{"formula": "Ru", "sg": "P63/mmc, hexagonal", "case": "vacancy-mediated jump of one Rh solute atom into an adjacent vacant Ru site, hop length 2.64 Å, hop vector (0.33, 0.67, 0.5) in units of the lattice vectors a, b, c", "xc": "RPBE", "remark": "not checked against measurements", "energy barrier [eV]": 2.11}
{"formula": "W", "sg": "Im-3m", "case": "jump of one solute Cu atom into a neighboring W vacancy, 2.74 Å jump with fractional vector 0.5, 0.5, 0.5", "xc": "DFT-PBEsol", "remark": "not checked against measurements", "energy barrier [eV]": 0.49}
{"formula": "Cu", "sg": "Fm-3m", "case": "jump of one solute Sb atom into a neighboring Cu vacancy, 2.53 Å jump with fractional vector 0, 0.5, 0.5", "xc": "DFT-PBEsol", "remark": "not checked against measurements", "energy barrier [eV]": 0.47}
{"formula": "Ir", "sg": "Fm-3m", "case": "jump of one solute In atom into a neighboring Ir vacancy, 2.72 Å jump with fractional vector 0, 0.5, 0.5", "xc": "DFT-PBEsol", "remark": "not checked against measurements", "energy barrier [eV]": 0.75}
{"formula": "Al", "sg": "Fm-3m, cubic", "case": "vacancy-mediated jump of one V solute atom into an adjacent vacant Al site, hop length 2.83 Å, hop vector (0, 0.5, 0.5) in units of the lattice vectors a, b, c", "xc": "DFT-r2SCAN", "remark": "not checked against measurements; sensitive to the k-points; not relaxed in its magnetic state", "energy barrier [eV]": 1.47}
{"formula": "Nb", "sg": "Im-3m", "case": "jump of one solute Cu atom into a neighboring Nb vacancy, 2.86 Å jump with fractional vector 0.5, 0.5, 0.5", "xc": "DFT-PBEsol", "remark": "not checked against measurements", "energy barrier [eV]": 0.89}
{"formula": "Ag", "sg": "Fm-3m, cubic", "case": "vacancy-mediated jump of one Pd solute atom into an adjacent vacant Ag site, hop length 2.9 Å, hop vector (0, 0.5, 0.5) in units of the lattice vectors a, b, c", "xc": "RPBE", "remark": "not checked against measurements", "energy barrier [eV]": 0.79}
{"formula": "Au", "sg": "Fm-3m, cubic", "case": "vacancy-mediated jump of one Ru solute atom into an adjacent vacant Au site, hop length 2.92 Å, hop vector (0, 0.5, 0.5) in units of the lattice vectors a, b, c", "xc": "RPBE", "remark": "not checked against measurements; sensitive to the k-points; not relaxed in its magnetic state; may depend on the cell's size", "energy barrier [eV]": 0.94}
{"formula": "Mo", "sg": "Im-3m, cubic", "case": "vacancy-mediated jump of one Mg solute atom into an adjacent vacant Mo site, hop length 2.73 Å, hop vector (0.5, 0.5, 0.5) in units of the lattice vectors a, b, c", "xc": "DFT-PBEsol", "remark": "not checked against measurements", "energy barrier [eV]": 0.60}